Crystal	Space group	Method	Result
NbPTe₃Se	Cmmm	r2SCAN+rVV10	heat of formation -0.28 eV per atom
BiLi₅O	P2₁2₁2₁	DFT (r2SCAN)	heat of formation -1.19 eV per atom
ScWAs3	P1	r2SCAN+rVV10	total magnetic moment per atom 0.00 Bohr magnetons per atom
Bi2NiSiS6	P1	r2SCAN+rVV10	total magnetic moment per atom 0.00 Bohr magnetons per atom